{"compound": "Au3Al2GaS6", "space_group": "Cm", "method": "DFT (PBEsol)", "calculated band gap [eV]": 0.0}
{"compound": "AgCuCo", "space_group": "P3m1", "method": "LAK", "remark": "not the ground state", "net moment [μB/atom]": 0.6}
{"compound": "WMoSe2Te2", "space_group": "P-6m2", "system": "+2.25% strain along [1-100], no Poisson relaxation", "method": "rVV10", "remark": "without LO-TO splitting", "top optical phonon [cm-1]": 276}
{"compound": "InGaAsSb", "space_group": "R3m", "system": "+1.5% (0001) biaxial strain", "method": "DFT (PBE)", "strain normal to the (0001) plane [%]": -0.699}
{"compound": "HgNiO2", "space_group": "R-3m", "method": "DFT-LDA", "remark": "doubtful", "density of states within about 0.4 eV of the Fermi level [states/eV per atom]": 0.442}
{"compound": "Ni3PdSi4", "space_group": "Pm", "system": "-2.4% uniaxial strain along [010]", "method": "MACE-MPA-0 (machine-learned potential)", "energy relative to the unstrained cell [meV/atom]": 1.557, "uniaxial stress, positive in tension [GPa]": -1.633}
{"compound": "CoAl3", "space_group": "Pm-3m", "method": "r2SCAN meta-GGA", "remark": "without LO-TO splitting", "top optical phonon [cm-1]": 421}
{"compound": "hexagonal dicobalt germanide", "space_group": "P63/mmc", "method": "DFT (PBEsol)", "density of states within about 0.2 eV of the Fermi level [states/eV per atom]": 1.087}
{"compound": "BaSrHf2O6", "space_group": "Fm-3m", "method": "PBE0@PBE", "calculated band gap [eV]": 6.2}
{"compound": "ordered Zn0.5Hg0.5S", "space_group": "R3m", "method": "MACE-MPA-0 (machine-learned potential)", "volume [Å³/atom]": 24}
{"compound": "GeBiSbSe4", "space_group": "R3m", "method": "rev-vdW-DF2", "energy of formation [eV/atom]": -0.3}
{"compound": "PdNi", "space_group": "Fd-3m", "method": "DFT (PBEsol)", "net moment [μB/atom]": 0.5}
{"compound": "Pb4Nb2O9", "space_group": "P-3m1", "method": "HSE06@PBE", "calculated smallest direct gap [eV]": 3.789}
{"compound": "RuNiAl3", "space_group": "I4mm", "system": "P = 2.5 GPa", "method": "PET-OMat-S (machine-learned potential)", "volume [Å³/atom]": 13}
{"compound": "ordered GaP0.75As0.25", "space_group": "P-4m2", "method": "SevenNet-l3i5 (machine-learned potential)", "volume [Å³/atom]": 21}
{"compound": "SmLaRh2Cu2", "space_group": "Imm2", "method": "PET-OMat-S (machine-learned potential)", "lowest optical phonon at the zone centre (negative if imaginary) [cm⁻¹]": 74.48}
{"compound": "Ge5C7", "space_group": "Cm", "method": "DFT (PBEsol)", "mean distance from the C site to its 4 nearest neighbours [Å]": 1.815}
{"compound": "W3MoS3Se5", "space_group": "P3m1", "method": "vdW-DF-cx", "calculated smallest direct gap [eV]": 1.118}
{"compound": "scandium aluminate", "space_group": "R3c", "expt.": "ScAlO3 (perovskite, Pnma): shear modulus = 140 GPa (isotropic aggregate value)", "method": "rigid-ion Morse (force field)", "shear modulus (Hill average) [GPa]": 106.2, "Young's modulus (Hill average) [GPa]": 272.8, "elastic constant C11 [GPa]": 408.1, "elastic constant C12 [GPa]": 170.7, "elastic constant C13 [GPa]": 119.4, "elastic constant C33 [GPa]": 302.4}
{"compound": "PZT 50/50", "space_group": "Pmm2", "method": "DFT (PBE)", "remark": "doubtful", "mean electron mass [m_e]": 1.18}
{"compound": "LuCu2InO4", "space_group": "P-3m1", "method": "r2SCAN+D3(BJ)", "shear modulus (Hill average) [GPa]": 38.29, "Young's modulus (Hill average) [GPa]": 105.3, "elastic constant C11 [GPa]": 197.6, "elastic constant C12 [GPa]": 76.68, "elastic constant C13 [GPa]": 108.1}
{"compound": "In8SeSTe6", "space_group": "Cmm2", "system": "at 3 GPa", "method": "PET-MAD-S 1.6 (machine-learned potential)", "volume [Å³/atom]": 28}
{"compound": "hafnium nitride", "space_group": "P63/mmc", "system": "-2% (0001) biaxial strain", "method": "DFT (PBE)", "remark": "without LO-TO splitting", "top optical phonon [cm-1]": 645}
{"compound": "PbMgS2", "space_group": "P-6m2", "method": "DFT-LDA", "density of states within about 0.2 eV of the Fermi level [states/eV per atom]": 0.176}
{"compound": "SiSn", "space_group": "Fm-3m", "system": "+1.5% biaxial strain in the (001) plane, other dimensions held", "method": "MACE-MPA-0 (machine-learned potential)", "remark": "without LO-TO splitting", "top optical phonon [cm-1]": 177}
{"compound": "indium monosulfide", "system": "sheet, both in-plane lattice constants changed by +0.5%", "method": "rSCAN", "electron affinity [eV]": 3.7}
{"compound": "pyrite-type palladium disulfide", "method": "revTPSS", "density of states within about 0.4 eV of the Fermi level [states/eV per atom]": 0.575}
{"compound": "ScGaAl2N4", "space_group": "Pm", "system": "+2.25% uniaxial strain along [010]", "method": "PET-MAD-S 1.6 (machine-learned potential)", "volume [Å³/atom]": 12}
{"compound": "Gd2SeO", "space_group": "R-3m", "method": "SevenNet-l3i5 (machine-learned potential)", "volume [Å³/atom]": 19}
{"compound": "rock-salt titanium nitride", "space_group": "Fm-3m", "system": "-4.5% (001) biaxial strain", "method": "PET-OMAD-S (machine-learned potential)", "energy relative to the unstrained cell [meV/atom]": 90.56, "mean in-plane stress, positive in tension [GPa]": -39.41}
{"compound": "ordered Ga1.5Al0.5O3", "space_group": "Cm", "system": "uniaxially strained by +2.4% along [100]", "method": "DFT (PBEsol)", "energy relative to the unstrained cell [meV/atom]": 2.653, "uniaxial stress, positive in tension [GPa]": 3.731}
{"compound": "Ga3AlNSb3", "space_group": "P3m1", "method": "DFT-LDA", "density of states within about 0.2 eV of the Fermi level [states/eV per atom]": 0.213}